First-principles data

transition-state theory on r2SCAN+rVV10 run on methylated a-SiO2 representing SiOCH, with surface densities of 2.8 nm⁻² for Si-CH3 and 1.4 nm⁻² for OH, bis(cyclopentadienyl)ruthenium adsorbed on a full inhibitor layer of acetic acid (bound by AcOH + OH* → C2H3O2* + H2O; 0.7 per nm²), 1.45 nm² surface unit cell (remark: not checked against measurements; one patch of a glass that a learned potential made; the slab may have a lower form; with estimated vibrations) finished: Arrhenius activation energy of molecular desorption (250 °C) = 0.46 eV, log10 of the prefactor of molecular desorption in s⁻¹ (250 °C) = 16.3, log10 of the rate constant of molecular desorption in s⁻¹ (150 °C) = 10.8, log10 of the rate constant of molecular desorption in s⁻¹ (250 °C) = 11.9, log10 of the rate constant of molecular desorption in s⁻¹ (350 °C) = 12.6
r2SCAN+rVV10 run on adsorbate-free Ru(0001), surface Ru atom (bonded to 9 Ru, and to N of the adsorbate; 0.1 Å above the adsorbate-free surface's top heavy atom; one of 4 alike) beside the adsorbed product of the step N2H4 → NH2* + NH2* (N2H4 dissociates at its N-N bond), adsorbed at an areal density of 0.99/nm² (remark: the product may have lower forms) finished: shortest bond length Ru-Ru = 2.60 Å, longest bond length Ru-Ru = 2.79 Å, bond length Ru-N (to the adsorbate) = 2.11 Å